Formula & Space group & System & Theory & Remark & Result \\
\hline
Ga3SeS2 & - & sheet & HSE12s & doubtful & ionization energy 6.46 eV \\
Rh5Ga2Ge & Pbam & neutral Ga-on-Rh antisite (next to 4 Ga, 1 Ge and 8 Rh), 32-atom cell, from the pure elements & r2SCAN & - & E_form -0.04 eV \\